| Compound | Space group | Method | Result |
|---|---|---|---|
| Pt3Mg2Cu | P-3m1 | hybrid DFT (HSE06) | calculated band gap Eg 0.0 eV |
| Cd3InGa2Sb3S3 | Cm | optPBE-vdW | volume per atom 29 A^3/atom |